DFT results

SrMgCuSb2 (P3m1) by MACE-MPA-0 (machine-learned potential) -> E_f -0.47 eV per atom
SnSi7 (P-43m), on the lattice of Si7Ge by DFT-PBEsol -> longitudinal wave velocity of the polycrystalline aggregate 7.386 km s⁻¹, transverse wave speed c_T in a polycrystalline solid 3.990 km s⁻¹, θ_D from the mean sound velocity 485.6 K
Al2PAs (P3m1), +1% uniaxial strain along [11-20] by DFT-r2SCAN -> elastic strain energy 0.841 meV/atom, uniaxial stress (+ tensile, − compressive) 1.239 GPa
Li2TaSbO6 (R3), +1.5% shear strain between [0001] and [11-20] by DFT-PBEsol (remark: without LO-TO splitting) -> highest optical phonon frequency at Γ 848 cm-1
MgCdZn2Te4 (Pm) by PET-MAD-S 1.6+D3(BJ) (machine-learned potential) -> minimum optical phonon frequency ω_min at the Γ point (imaginary modes negative) 37.68 cm-1
LiScZn2O4 (P4/mmm) by TPSS (remark: doubtful: it includes the strain energy of another functional's geometry) -> E_f -1.82 eV per atom
wurtzite lithium fluoride by DFT-PBE -> relative energy (rocksalt phase = 0) -5.38 meV/atom
Ba4SrMn5O15 (P4/mmm, #123) by PBE+U -> E_f -2.40 eV per atom
Zr3WRu2Si3 (Amm2, #38) by DFT-PBE -> unit cell dimension a 3.535 Å, lattice constant b 11.89 Å, unit-cell parameter c 6.969 Å, theoretical density 8.437 g/cc, mean nearest-neighbor separation 2.589 Å, shortest Ru–neighbor distance in the first coordination shell 2.442 Å
magnesium oxide (F-43m, #216), using the ZnO cell parameters by DFT-PBEsol -> bulk modulus B 126 GPa; vs experimental value: unstrained MgO (phase not stated): bulk modulus = 153.3 GPa (293 K, cubic, from single-crystal elastic constants)
PtPb (P63/mmc) by DFT-PBEsol -> unit cell dimension a 4.293 Å, unit-cell parameter c 5.465 Å, theoretical density 15.32 g/cc, mean nearest-neighbor separation 2.781 Å, shortest Pt–neighbor distance in the first coordination shell 2.733 Å, longest Pt–neighbour distance in the first coordination sphere 2.830 Å; vs experimental value: a = 4.258, c = 5.467 Å (anti-NiAs type, 298 K)
NaLiFe2F6 (Amm2, #38) by PET-OMat-S (machine-learned potential) (remark: doubtful: it relaxed to a cell whose proportions differ from the given one's by over 8%) -> minimum optical phonon frequency ω_min at the Γ point (imaginary modes negative) -142.5 cm-1
CdHgS2 (P3m1, #156), (10-10)-plane biaxial strain: -3.6%, cell clamped out of plane by HSE06@PBE -> calculated lowest direct bandgap 1.263 eV
KBaTiBiO6 (F-43m, #216), at 12 gigapascals by GLLB-SC -> conduction-band effective mass 0.41 mₑ
AgInI2 (I4/mcm), +2% biaxial strain in the (110) plane by BLYP -> calculated lowest direct bandgap 1.114 eV
SnSiC2 (I-42d) by HSE06@PBE -> calculated lowest direct bandgap 2.090 eV
Ga3Al5As8 (P3m1, #156) by DFT (LDA) -> V/N 22.3 Å³/atom
AuSbTeSe (R3m, #160) by DFT-r2SCAN -> E_f -0.05 eV per atom
PbSn (R-3m, #166) by MACE-MPA-0 (machine-learned potential) -> V/N 29.9 Å³/atom
NiTi2 (Fm-3m) by DFT-r2SCAN (remark: doubtful) -> mean carrier speed at the Fermi energy 2.078 10⁵ m/s
AuAg3In (R3m, #160), (0001)-plane biaxial strain: +3%, cell clamped out of plane by DFT-PBEsol -> near-Fermi-level density of states (DOS, window half-width ≈ 0.2 eV) 0.307 states/eV per atom, mean in-plane stress σ_∥ (positive = tensile) 5.666 GPa
bismuth (Fm-3m, #225) by DFT (LDA) (remark: doubtful: it includes the strain energy of another functional's geometry) -> relative energy vs. the Pm-3m polymorph 126.5 meV/atom
SrCaZr2O6 (P4/mmm, #123) by PW91 (remark: doubtful) -> harmonic mean of the directional hole effective masses 1.297 mₑ
CrOCl, sheet by DFT-PBE -> ionization energy 5.80 eV
CSi13 (R3) by DFT-r2SCAN -> conduction-band effective mass 0.27 mₑ
Hf5NbC6 (C2/m) by DFT-PBEsol -> near-Fermi-level density of states (DOS, window half-width ≈ 0.4 eV) 0.189 states/eV per atom
Hf4ZrTa5Si6 (P3, #143), (0001)-plane biaxial strain: +3.6%, cell clamped out of plane by PET-OMat-S (machine-learned potential) -> elastic strain energy 51.29 meV/atom, mean in-plane stress σ_∥ (positive = tensile) 11.98 GPa
BaPbTi2O6 (Amm2, #38), under uniaxial strain of +0.8% in the [001] direction by DFT-PBEsol -> calculated lowest direct bandgap 2.503 eV
WMo3S8 (Imm2, #44), uniaxial strain ∥ [100]: +1.5%, transverse dimensions constant by GFN1-xTB (tight binding) (remark: doubtful) -> harmonic mean of the directional hole effective masses 1.239 mₑ
Co4GeSi3 (R3, #146) by LAK (remark: doubtful: it includes the strain energy of another functional's geometry) -> E_f -0.13 eV per atom
ZrOs2 (P63/mmc), at 3 GPa by DFT-r2SCAN -> unit cell dimension a 5.183 Å, unit-cell parameter c 8.549 Å, theoretical density 15.75 g/cc, mean nearest-neighbor separation 2.699 Å, shortest Os–neighbor distance in the first coordination shell 2.501 Å, longest Os–neighbour distance in the first coordination sphere 3.071 Å; vs experimental value: ZrOs2 (MgZn2 type (C14), P63/mmc) at ambient pressure: a = 5.189, c = 8.526 Å
CoNbSe4 (P-6m2) by rev-vdW-DF2 -> near-Fermi-level density of states (DOS, window half-width ≈ 0.2 eV) 0.773 states/eV per atom